DFT results

crystal; space group; method; result
NpB2O6; No. 5; r²SCAN+rVV10; "Np 6d electron count per atom (filled states) 1.6; band center ε_6d − E_VBM of occupied Np states -3.95 eV; Np 5f electron count per atom (filled states) 3.7; band center ε_5f − E_VBM of occupied Np states -1.87 eV; B 2p electron count per atom (filled states) 1.0; band center ε_2p − E_VBM of occupied B states -5.86 eV"
Li3Sc2NpSe6; No. 12; r²SCAN; formation energy -1.79 eV atom⁻¹
Ra2YbSbO6; No. 225; HSE06; calculated minimum direct energy gap 4.56 eV
Sc3CuAl3Si2; P-62m; r²SCAN; ρλ product along the least favorable axis 29.6 ×10⁻¹⁶ Ω m²